Calculations on the reaction Si-N + H2O → Si-OH + H-N of one molecule with one Si-N bond in silicon-rich hydrogenated amorphous silicon nitride (SiN:H) with 13% H (modelled as Si52N56H16) (at one 1.81 Å bond picked for a low product, with the attacked Si bonded to 1 H, 2 N and 1 Si, and the leaving N to 3 Si at angles of 107° and 133° to the bond) with PBE0-D3(BJ) on r2SCAN+rVV10 geometries (remark: the same calculation in r2SCAN+rVV10 missed its lab check on reaction energies; the glass is a bond-switching model; includes a lasting rearrangement of the glass) yield a reaction energy ΔE referenced to the isolated molecule and the bare glass, negative if favorable of -1.26 eV.
With r2SCAN+rVV10, we obtain for Cl/Cu(110) with 16.7 Cl atoms nm⁻² adsorbed on the originally clean surface (lateral cell area of 0.72 nm²) (remark: a rebuilt layer, which a real surface needn't reach) a mean Bader charge per added chlorine atom bonded to 4 Cu of -0.53 e and an average Cl-Cu distance for added Cl with 4 bonded Cu neighbors of 2.415 Å.
Calculations on an O atom (bonded to 4 Zn; 2.96 Å from the defect) at interstitial H (charge -1; as H on metal; nearest metals Zn at 1.6 Å, Zn at 2.7 Å, Zn at 2.8 Å, Zn at 3.0 Å and Zn at 3.2 Å) in amorphous Ga-Zn oxide (Ga:Zn = 1:5) with HSE06 on r2SCAN geometries (remark: such values missed their lab check; a learned potential made the glass; usually not the lowest form at this charge; includes a lasting rearrangement of the glass) yield a ¹⁷O NMR quadrupolar coupling parameter C_Q of -1.35 MHz.
Calculations on the reaction AlCpCl* → AlCl* + (Cp)* on Al-terminated Al3Ti(110) with optB88-vdW//rev-vdW-DF2 (remark: the same calculation in rev-vdW-DF2 missed its lab check) yield an activation energy from the adsorbed reactant of 0.59 eV.
With scalar-relativistic LDA, we obtain for a single gas-phase pair of neutral Al and Cl atoms (vs. Ecm, classical scattering on the repulsive part of V(r), lowest state found) (remark: not checked against measurements) a diffusion cross-section Q⁽¹⁾ at E = 100 eV of 2.99 Å², a diffusion cross-section Q⁽¹⁾ at E = 300 eV of 1.56 Å², a diffusion cross-section Q⁽¹⁾ at E = 1000 eV of 0.713 Å² and a diffusion cross-section Q⁽¹⁾ at E = 3000 eV of 0.291 Å².
Calculations on the surface reaction Co(CO)2_ads → Co(CO)_ads + CO_ads at the Co/Si-terminated (110) surface of CoSi2 with rev-vdW-DF2 (remark: this method puts whole depositions too far uphill) yield a reaction energy with each species adsorbed separately of -1.37 eV.
Calculations on the jump of one solute Ni atom into a neighboring Ta vacancy in Ta (Im-3m) (2.86 Å jump with fractional vector 0.5, 0.5, 0.5) with RPBE (remark: not checked against measurements) yield a migration barrier of 0.82 eV.
Calculations on the transition state for conversion of TaI5 and CH3OH into Ta(CH3O)I4 and HI by homogeneous vapor-phase protonolysis (S = 0 pathway) with ωB97X-D3(BJ) yield a length of the breaking Ta–I bond of 3.01 Å, a MBO of the breaking Ta–I bond of 0.55, a length of the breaking H–O bond of 1.44 Å, a MBO of the breaking H–O bond of 0.19, a forming Ta–O bond length of 1.98 Å and a Mayer bond order of the incipient Ta···O bond of 0.88.